DFT results

According to DFT-r2SCAN, a (110) slab of half-Heusler TiPtSn (terminated by TiPtSn over TiPtSn) has an average surface stress (f_xx + f_yy)/2 (positive in tension) of 1.9 N/m.
At the DFT-r2SCAN level, V(Ni)× in intermetallic NiCu₃ in Pm3̄m (Ni-rich chemical potentials) shows an E_form of 1.03 eV.
At the r²SCAN with HSE06 band edges level, F(O) in Ba₂Mg(BO₃)₂ in R3̄m (in the growth limit that most favours this defect) shows a ΔE_f(q = +1) with the Fermi energy at the VBM of -2.13 eV, a ΔE_f(q = 0) with the Fermi energy at the VBM of 2.55 eV and a ΔE_f(q = -1) with the Fermi energy at the VBM of 6.17 eV.
At the DFT-r2SCAN level, a (010) slab of strontium manganese zirconium sulfide Sr₂MnZrS₅ in Cmc2₁ (terminated by half a layer of S over MnS) shows a Δz of surface S (positive away from the slab center) of -0.05 angstrom.
According to DFT-r2SCAN, a (101̄) slab of sodium palladium oxide Na₂PdO₃ in C2/m (terminated by O over Na₂PdO, from the bulk band edges) has an ionisation energy of 4.79 eV.
According to DFT-HSE06, Oᵢ in inverse spinel Zn₂SnO₄ in P4₁22 has a luminescence band width at 300 K for capture of an electron by the defect with charge +1 of 0.89 eV.
According to DFT-r2SCAN, a (011) slab of intermetallic Ca₂Cu₅Al₅ in Pmmm (terminated by Ca₂Al₂ over 2 Cu) has a work function Φ of 3.45 eV.
According to DFT-HSE06, a (111̄) slab of AgInSeS in Cc (terminated by Se over In, from the bulk band edges) has an ionisation energy of 6.08 eV.
At the r²SCAN with HSE06 band edges level, Cl(O) in ZnSeO₃ in Pnma (8d site (0.19, 0.08, 0.37)) shows a ZPL position for hole capture by a center of charge 0 of 3.02 eV, a Franck–Condon shift for hole capture at charge 0 of 1.15 eV, an average phonon energy for hole capture in charge state 0 of 49 meV, a HR factor S, lower limit (h⁺ capture, charge state 0) of 23.3, a classical activation energy for non-radiative capture of a hole by the defect with charge 0 of 0.76 eV and a luminescence band maximum for radiative capture of a hole by the defect with charge 0 of 1.87 eV.
According to r²SCAN with HSE06 band edges, Br(C) in cubic diamond (C) has an E(3+/2+) - E_VBM of 0.38 eV, an E_CBM - E(3+/2+) of 4.92 eV, an E(2+/+) - E_VBM of 1.60 eV, an E_CBM - E(2+/+) of 3.71 eV, an E(+/0) - E_VBM of 3.04 eV and an E_CBM - E(+/0) of 2.26 eV.
According to DFT-r2SCAN, a dilute solid solution of copper in intermetallic La₃Ni₃Zn in Cmcm (remark: it replaces Ni; with a chemical potential of -0.4 eV for the replaced atom) has an enthalpy of solution from the pure element of -0.16 eV.
At the r²SCAN+rVV10 level, a dilute solid solution of selenium in europium indium oxide Eu₃InO in Pm3̄m (remark: it replaces In; with a chemical potential of -1.59 eV for the replaced atom) shows an enthalpy of solution from the pure element of -3.92 eV.
According to r²SCAN+rVV10 with HSE06 band edges, Cr(Sn) in Sn(IO₃)₄ in P1̄ (μ_i fixed by the host's decomposition phases) has a ΔE_f(q = -4) with the Fermi energy at the VBM of 14.27 eV.
According to DFT-r2SCAN, the lanthanum yttrium oxide La₃YO₆ in Ia3̄ has a formation enthalpy of -3.71 eV atom⁻¹.
At the DFT-r2SCAN level, the (001) surface of Sc6Se2S3 in C2/m (ending in half a plane of Se over 3 Sc) shows a γ_surf of 1.10 J/m².
At the r²SCAN+U level, a (101̄4) slab of CrV₃(PO₄)₆ in R3 (terminated by half a layer of O over O, O, O, half a layer of P, O, half a layer of O and 2 P and, on the other side, terminated by half a layer of O over O, O, O, half a layer of P, O, half a layer of O and P₂O) shows a surface energy γ̄ (mean of top and bottom surfaces) of 1.04 J/m² and a mean tensile surface stress averaged over in-plane directions of 0.9 N/m.